First-principles data

## Sb2SSeTe (R3m), sheet, layer number N = 1
r2SCAN+D4 results
remark: doubtful
electron affinity: 4.5 eV

## In2PSb (R3m), (11-20) surface, 6.5 Å film
DFT (PBE) results
electron affinity: 4.4 eV